According to DFT (r2SCAN), H8 Mg1 Y3 [#221] has a maximum zone-center phonon frequency without the nonanalytic correction of 1192 cm⁻¹, a frequency of the lowest-lying optical mode of 161 cm⁻¹ and an in-phase vibration frequency of H and its periodic replicas of 1004 cm⁻¹.